Simulation summary

IrRhFeMg in F4̄3m | r2SCAN meta-GGA | DOS at E_F with SOC: 0.36 per eV per atom | cohesive energy with SOC: 4.82 eV/atom
La3Pa2UN6 in C2/m | r2SCAN meta-GGA | DOS at E_F with SOC: 0.55 per eV per atom
NaKPo₅ in Cm | r²SCAN+rVV10 | DOS at E_F with SOC: 0.15 per eV per atom
Zn₉Au₂Y₃ in Immm | r2SCAN meta-GGA | DOS at E_F with SOC: 0.38 per eV per atom